Simulation summary

At the DD-PBE0 on r²SCAN geometries level, Ir_i in amorphous ZrSiO4 (+1 charge state, average over supercells) (remark: not checked against measurements; a learned potential made the glass) shows a barrier to migrate 10 Å from its lowest site of 2.48 eV.
At the DD-PBE0 on r²SCAN geometries level, Ni_i in amorphous In2O3 (+3 charge state, average over supercells) (remark: not checked against measurements; a learned potential made the glass; a lower path may be missing) shows a barrier to migrate 10 Å from its lowest site of 2.86 eV.
At the DD-PBE0 on r²SCAN geometries level, an extra Na atom in amorphous GeS2 (charge +1, mean over cells) (remark: not checked against measurements; a learned potential made the glass; the guest binds to a flaw of the glass in some cells) shows a barrier to migrate 10 Å from its lowest site of 0.38 eV.
At the DD-PBE0 on r²SCAN geometries level, Rh_i in amorphous HfAl2O5 (+1 charge state, average over supercells) (remark: not checked against measurements; a learned potential made the glass; may be too low, as a lower state was found; a lower path may be missing) shows a barrier to migrate 10 Å from its lowest site of 2.70 eV.
According to r²SCAN+rVV10 on r²SCAN geometries, an added Sr atom in a-SiBCN (8% H) (0 charge state, average over supercells) (remark: not checked against measurements; the glass is a bond-switching model; the guest binds to a flaw of the glass in some cells) has a barrier to migrate 10 Å from its lowest site of 2.51 eV.
At the DD-PBE0 on r²SCAN geometries level, an extra Mo atom in borophosphosilicate glass with three B and two P to 14 Si (charge 0, mean over cells) (remark: not checked against measurements; the glass is a bond-switching model; an electronic state is unsure; a lower path may be missing) shows a barrier to migrate 10 Å from its lowest site of 4.12 eV.
According to HSE06 on r²SCAN geometries, an extra Ir atom in amorphous SiOCN with 11% H (charge 0, mean over cells) (remark: not checked against measurements; the glass is a bond-switching model; a lower path may be missing) has a barrier to migrate 10 Å from its lowest site of 3.24 eV.
At the r2SCAN meta-GGA level, Ni_i in amorphous La2Si2O7 (+1 charge state, average over supercells) (remark: not checked against measurements; a learned potential made the glass; may be too low, as a lower state was found; a lower path may be missing) shows a barrier to migrate 10 Å from its lowest site of 1.72 eV.
According to HSE06 on r²SCAN geometries, an extra Cu atom in PSG with P:Si = 1:8 (0 charge state, average over supercells) (remark: not checked against measurements; the glass is a bond-switching model) has a barrier to migrate 10 Å from its lowest site of 1.01 eV.
At the PBEsol on r²SCAN geometries level, an interstitial metal atom, Nb, in a-SiN:H with hydrogen concentration of 20 at.% (0 charge state, average over supercells) (remark: not checked against measurements; the glass is a bond-switching model; a lower path may be missing; charge or spin leaves the guest in some cells; an electronic state is unsure) shows a barrier to migrate 10 Å from its lowest site of 3.70 eV.
According to DD-PBE0 on r²SCAN geometries, an extra Ir atom in hydrogenated amorphous silicon carbide (SiC:H) with 42% H (charge 0, mean over cells) (remark: not checked against measurements; the glass is a bond-switching model; a lower path may be missing; charge or spin leaves the guest in some cells) has a barrier to migrate 10 Å from its lowest site of 3.94 eV.
According to HSE06 on r²SCAN geometries, Ir_i in amorphous Na2Si2O5 (+2 charge state, average over supercells) (remark: not checked against measurements; a learned potential made the glass; a lower path may be missing) has a barrier to migrate 10 Å from its lowest site of 3.29 eV.
At the PBEsol on r²SCAN geometries level, an extra Rh atom in amorphous MgAl2O4 (charge +1, mean over cells) (remark: not checked against measurements; a learned potential made the glass; an electronic state is unsure; a lower path may be missing) shows a barrier to migrate 10 Å from its lowest site of 1.94 eV.
At the r2SCAN meta-GGA level, Ag_i in amorphous Zn2SiO4 (+1 charge state, average over supercells) (remark: not checked against measurements; a learned potential made the glass) shows a barrier to migrate 10 Å from its lowest site of 1.75 eV.
At the r²SCAN+rVV10 on r²SCAN geometries level, an interstitial metal atom, Ag, in a-SiN:H with hydrogen concentration of 20 at.% (0 charge state, average over supercells) (remark: not checked against measurements; the glass is a bond-switching model; charge or spin leaves the guest in some cells; the glass settles at the lowest site, which raises the barrier) shows a barrier to migrate 10 Å from its lowest site of 1.80 eV.